Computed values

## SnGe5Te6 (space group P2/m)
PET-OMat-S (machine-learned potential) results
incompressibility: 43 GPa